Computed values

| formula | symmetry | functional | shear modulus G [GPa] | Young's modulus E [GPa] | lateral contraction ratio ν | calculated density [g/cm^3] | bulk modulus [GPa] | A^U |
|---|---|---|---|---|---|---|---|---|
| TlPt3O4 | #225 | DFT-r2SCAN | 47.7 | 131 | 0.38 | 12.5 | 179 | 0.21 |